Compound	System	Method	Remark	IR intensity per cell with the field normal to the surface [km/mol]
Mo(110) with no preadsorbed species	band of the symmetric stretch of H bonded to Mo and Si (mixed with the antisymmetric stretch of H bonded to Mo and Si; 4 modes per cell) at the reacting site after the step Si2H6 → SiH3* + SiH3*, 1.1 nm² surface cell	rev-vdW-DF2	not checked against measurements; the product may have lower forms	34
Ir(111), with a quarter layer of O in fcc hollows (2×2)	band of the bend of CH bonded to two C and Ir (mixed with the C-C stretch of CH bonded to two C and Ir; the 2nd highest in wavenumber of 6 such; one mode per cell) at the reacting site after the step RuCp2 → Ru(C5H5)* + C5H5*, 1.0 nm² cell	rev-vdW-DF2	not checked against measurements; the product may have lower forms	0.1
low-cristobalite SiO2(101) (single-silanol coverage: 4.9 nm⁻²)	band of the bend of OH bonded to Hf and Si (mixed with the O-C stretch of CH3 bonded to O; one mode per cell) at the reacting site after the step O-Hf(OMe)3* + H2S → O-Hf(OMe)2(SH)* + MeOH (earlier: Hf(OMe)4 monomer binds at O-H and loses OMe as MeOH), 1.6 nm² surface cell	rev-vdW-DF2	not checked against measurements; the product may have lower forms	160
hydroxylated (0001) surface of hexagonal La2O3 with 10.0 OH groups per square nanometer	band of the antisymmetric deformation of CH3 bonded to Si (6 modes per cell) at the reacting site after the step O-H* + SiMe3(NMe2) → O-SiMe3* + HNMe2, 1.2 nm² surface cell	rev-vdW-DF2	not checked against measurements; one of several forms of this termination; the product may have lower forms	4.3